{"compound": "amorphous InGaZnO4 of low density (5.53 g/cm³)", "system": "O atom (neighbours In at 2.06 Å (which has 6 O), In at 2.14 Å (5 O), In at 2.16 Å (6 O), In at 2.42 Å (6 O)), defect-free, quenched sample 4", "method": "r2SCAN ΔSCF", "remark": "not checked against measurements; a learned potential made the glass", "core-level O 1s binding-energy shift (relative to its element's mean in the defect-free film) [eV]": -0.32}